* monoclinic HfO₂, point defect Fe_Hf, charge -1, spin 5/2, about C1 symmetry, nucleus: O with 1 Fe at 1.96 Å and 2 Hf at 2.02 to 2.11 Å, 1.96 Å from the atom with the most spin: HSE isotropic part of the ¹⁷O hyperfine tensor -14.4 MHz, oxygen-17 anisotropic hyperfine constant b, defined by A∥ = a + 2b -2.90 MHz, ¹⁷O nuclear quadrupole coupling e²Qq/h -1.60 MHz, η 0.42, net unpaired spin inside the atomic Voronoi polyhedron 0.142 electrons, s-orbital spin population in the atom's PAW sphere 0.009 electrons
* alpha-quartz O₂Si (P3₂21), P_Si-N_O pair, charge +1, spin 1/2, about C1 symmetry, nucleus: O with 1 P at 1.53 Å and 1 Si at 1.68 Å, 2.67 Å from the atom with the most spin: DD-PBE0 on HSE06 geometries isotropic part of the ¹⁷O hyperfine tensor 1.70 MHz, oxygen-17 anisotropic hyperfine constant b, defined by A∥ = a + 2b -0.92 MHz, ¹⁷O nuclear quadrupole coupling e²Qq/h -7.60 MHz, net unpaired spin inside the atomic Voronoi polyhedron 0.001 electrons
* alpha-Al₂O₃ (R3̄c), Hᵢ-N_O pair, charge +1, spin 1/2, about C1 symmetry, nucleus: O with 4 Al at 1.87 to 1.99 Å, 2.55 Å from the atom with the most spin: r2SCAN on HSE06 geometries (remark: in a test radical the isotropic part was over 25% off the all-electron value) isotropic part of the ¹⁷O hyperfine tensor -21.7 MHz, oxygen-17 anisotropic hyperfine constant b, defined by A∥ = a + 2b -15.0 MHz
* GaInO₄Zn (P2/m), Fᵢ-F_O pair, Ga and Zn ordered in rows, charge +2, spin 1, on the O site with 2 Ga and 2 Zn at a mean 1.99 Å, about C1 symmetry, nucleus: O with 1 Ga at 1.94 Å and 2 Zn at 2.05 Å, with the most spin: DD-PBE0 on HSE06 geometries (remark: the defect's images may have set the spin's place) isotropic part of the ¹⁷O hyperfine tensor -26.0 MHz, oxygen-17 anisotropic hyperfine constant b, defined by A∥ = a + 2b -59.3 MHz, ¹⁷O nuclear quadrupole coupling e²Qq/h -11.7 MHz, net unpaired spin inside the atomic Voronoi polyhedron 0.766 electrons